When orthorhombic CoTi2Ge (space group Pmc21) is calculated with MS-B86bl, the mean density of states in a window of roughly ±0.4 eV centred on E_F is 0.838 states/eV per atom. When a neutral W antisite on the Al site (W_Al) in tetragonal AlW2V3 (space group P4/mmm) (periodic cell with 24 atoms) is calculated with optB86b-vdW, the mean density of states in a window of roughly ±0.4 eV centred on E_F is 0.855 states/eV per atom. We ran rev-vdW-DF2 on P on the Te site (P_Te) in tetragonal Nb3Te2 (space group I4/mmm) (1-in-10 replacement) and found that its mean density of states in a window of roughly ±0.4 eV centred on E_F is 0.577 states/eV per atom. We ran r2SCAN+D3(BJ)-ATM on trigonal VNb2TaN4 (space group P3m1) and found that its mean density of states in a window of roughly ±0.4 eV centred on E_F is 0.130 states/eV per atom. When a neutral N vacancy (site 4 of 4) in Zr4VCN4 (space group P1) (30-atom cell) is calculated with HSE06 hybrid DFT, the mean density of states in a window of roughly ±0.4 eV centred on E_F is 0.327 states/eV per atom. We ran HSE06 hybrid DFT on Sc on the Ta site (Sc_Ta) in monoclinic Mo2W3Ta2 (space group C2/m) (x_Sc = 25%) and found that its mean density of states in a window of roughly ±0.4 eV centred on E_F is 0.431 states/eV per atom. When Fe substituting for Ir in L10 VIr (space group P4/mmm) (1 in 16) is calculated with r2SCAN meta-GGA, the mean density of states in a window of roughly ±0.4 eV centred on E_F is 1.028 states/eV per atom. When tetragonal BiSn3Sc2 (space group I41/amd) is calculated with r2SCAN+rVV10+SOC, the mean density of states in a window of roughly ±0.4 eV centred on E_F is 0.429 states/eV per atom. We ran HSE06 hybrid DFT on Bi substituting for Zr in Co2ZrSi2 (space group I4/mmm) (1 in 5) and found that its mean density of states in a window of roughly ±0.4 eV centred on E_F is 0.300 states/eV per atom. When triclinic Pd8Pt3Mg2 (space group P-1) is calculated with vdW-DF-cx, the mean density of states in a window of roughly ±0.4 eV centred on E_F is 1.093 states/eV per atom. We ran HSE06 hybrid DFT on cubic AgIrZrSc (space group F-43m) and found that its mean density of states in a window of roughly ±0.4 eV centred on E_F is 0.573 states/eV per atom. When monoclinic NiCo4Ir (space group C2) is calculated with DFT (PBEsol), the mean density of states in a window of roughly ±0.4 eV centred on E_F is 1.371 states/eV per atom, the spin polarization near the Fermi level is -25.77 % and the maximum spin magnetic moment on a single atom is 1.661 μ_B. We ran HSE06 hybrid DFT on a neutral In-site vacancy (V_In) (next to 1 Ga, 7 In and 5 Mg) in rhombohedral GaIn8Mg6 (space group R-3) (periodic cell with 30 atoms) and found that its mean density of states in a window of roughly ±0.4 eV centred on E_F is 0.362 states/eV per atom. We ran MS-B86bl on Zn on the Mg site (Zn_Mg) in hexagonal Cu5Mg (space group P6/mmm) (1-in-6 replacement) and found that its mean density of states in a window of roughly ±0.4 eV centred on E_F is 0.331 states/eV per atom. When a neutral Te vacancy in Ba4BiTeO (space group Cmcm) (28-atom cell) is calculated with SOGGA11, the mean density of states in a window of roughly ±0.4 eV centred on E_F is 0.727 states/eV per atom. When Pb2CoWO6 (space group C2/m) is calculated with DFT (PBEsol) (remark: not the ground state), the mean density of states in a window of roughly ±0.4 eV centred on E_F is 0.337 states/eV per atom, the spin polarization near the Fermi level is -93.95 % and the maximum spin magnetic moment on a single atom is 2.572 μ_B. When a neutral Pd-site vacancy (V_Pd) in rhombohedral In8AuPd6 (space group R-3) (periodic cell with 30 atoms) is calculated with WC, the mean density of states in a window of roughly ±0.4 eV centred on E_F is 0.382 states/eV per atom. We ran HSE06 hybrid DFT on tetragonal AlCuPt2 (space group P4/mmm) and found that its mean density of states in a window of roughly ±0.4 eV centred on E_F is 0.167 states/eV per atom. We ran r2SCAN-L on tetragonal Al5Ni2RhRu2 (space group P4mm) and found that its mean density of states in a window of roughly ±0.4 eV centred on E_F is 0.456 states/eV per atom. We ran r2SCAN meta-GGA on Cd on the Ag site (Cd_Ag) in tetragonal Ag2Pd9Pt (space group P4/mmm) (1-in-4 replacement) and found that its mean density of states in a window of roughly ±0.4 eV centred on E_F is 1.222 states/eV per atom. We ran r2SCAN+rVV10 on a neutral O-site vacancy (V_O) (site 2 of 3) in monoclinic CoFe3Li4O8 (space group C2/m) (periodic cell with 32 atoms) and found that its mean density of states in a window of roughly ±0.4 eV centred on E_F is 0.168 states/eV per atom, its spin polarization near the Fermi level is -4.81 %, its net spin magnetisation per cell is 25.77 μ_B and its maximum spin magnetic moment on a single atom is 3.817 μ_B. When Co5NiSe8 (space group I-4m2) is calculated with DFT (PBEsol), the mean density of states in a window of roughly ±0.4 eV centred on E_F is 0.613 states/eV per atom. We ran DFT (PBEsol) on a neutral Cu-site vacancy (V_Cu) in hexagonal In3Cu2Au3Pd (space group P-62m) (periodic cell with 27 atoms) and found that its mean density of states in a window of roughly ±0.4 eV centred on E_F is 0.341 states/eV per atom. We ran HSE06 hybrid DFT on a neutral Al vacancy (site 1 of 3) in Ca2Pt3CuAl4 (space group P-4m2) (30-atom cell) and found that its mean density of states in a window of roughly ±0.4 eV centred on E_F is 0.377 states/eV per atom.